First-principles data

formula & case & method & remark & result \\
\hline
α-cristobalite SiO2(101) with 4.9 OCH3 per nm² & etch step (*O)3Si(OCH3) + H2O(g) → (*O)3Si(OH) + CH3OH(g) (H2O replacing OCH3), 1.63 nm² cell & rev-vdW-DF2//r2SCAN+rVV10 & r2SCAN+rVV10 missed its lab check on barriers & activation barrier relative to the adsorbed reactants 1.43 eV; relative TS energy (separated reactants = 0) 1.01 eV; activation energy of the reverse reaction starting from the adsorbed products 1.22 eV \\
reaction Rh(EtCp)(cod)* → Rh(EtCp)* + cod* on Rh(211) precovered with 1.1 (EtCp) per nm² & 1.78 nm² cell, cod: 1,5-cyclooctadiene & harmonic transition-state theory on optB88-vdW//rev-vdW-DF2 & the same calculation in rev-vdW-DF2 missed its lab check on clean surfaces' barriers; an adsorbate's ring lies on the surface, and has nearly left its metal; DFT didn't follow the whole path; may be too fast, as any rise to the separated fragments isn't counted & log10 k$_f$(200 °C) in s⁻¹ 9.1; log10 k$_f$(300 °C) in s⁻¹ 9.5; log10 k$_f$(400 °C) in s⁻¹ 9.9 \\